r2SCAN run on lanthanum silver antimonide (La6AgSb5) [C2/m] finished: mean energy of a set of vacancies = 2.27 eV